First-principles data

Ra2PrInTe5 (space group Cmc21) was studied in r2SCAN+rVV10 (remark: 4f levels left out), where its calculated band gap equals 0.92 eV.
CdAs2 (space group I4122) (bands: hse06, direction: fastest, kelvin: 300, field: 100, length: 50, height: 0.31) was studied in ensemble Monte Carlo (on r2SCAN's valleys corrected by HSE06, with an input set by hand) (remark: with an input chosen by hand, still rising where the simulation ends), where its maximum electron drift velocity equals 0.74 10⁷ cm/s.
cubic CdS (space group F-43m, cubic) was studied in DD-r2SCANH with spin-orbit coupling, where its lowest direct band-to-band transition energy minus band gap in DD-r2SCANH equals 0.00 eV.
Within r2SCAN, Ti4CrGe3 (space group P-31m, trigonal) is found to have a magnetic moment of 0.09 μB/atom.